{"formula": "α-cristobalite SiO2(101) with 4.9 F per nm²", "case": "etch step (*O)SiF3 + HF(g) + H2O(g) → *OH + H2O(g) + SiF4(g) (HF breaking the last Si-O back bond, with H2O as the proton's relay; once the site has reacted with 2 HF), 1.63 nm² cell", "xc": "r2SCAN+rVV10", "remark": "the saddle covers only a later part of the step; so low a frequency is only rough", "lower bound on the transition state's imaginary frequency [cm-1]": 33}